[DFT-r2SCAN] orthorhombic SrZnOSe (space group Pnma): Vzz at the Sr nucleus = 7.00 ×10²¹ V/m², Sr quadrupolar asymmetry parameter ηQ = 0.91, magnitude of CQ(Sr) = 51.6 MHz, highest pure quadrupole resonance frequency of strontium = 7.99 MHz, Vzz at the Zn nucleus = -6.98 ×10²¹ V/m², Zn quadrupolar asymmetry parameter ηQ = 0.32
[r2SCAN+rVV10 shifted to the HSE06 gap] cubic Cs2NaCmCl6 (space group Fm-3m): direct absorption edge (α = 10 μm⁻¹) = 6.58 eV, direct absorption coefficient at 589 nm = 0.00 per μm, ideal solar cell efficiency for a 0.5 μm thick absorber with direct absorption only = 0.0 %